First-principles data

When PbSnSSe [P2/m, No. 10] (-1% uniaxial strain along [100]) is calculated with PET-OMat-S (machine-learned potential), the V/N is 27.4 Å³/atom.

We ran HSE06 on Rb2KNaAu4Se2S2 [Imm2, No. 44] and found that its D_calc is 5.496 g/cm3, its nearest-neighbor distance averaged over all atoms is 2.645 Å, its cell length a is 6.552 Å, its lattice parameter b is 13.22 Å, its cell length c is 8.669 Å and its average distance from K to its 13 nearest neighbors is 3.728 Å.